Computed values

Q: What does ωB97X-D3(BJ) give for gaseous MoO(OSi(OSiH3)3)(CH3O)Br2?
A: The dipole moment is 3.30 D.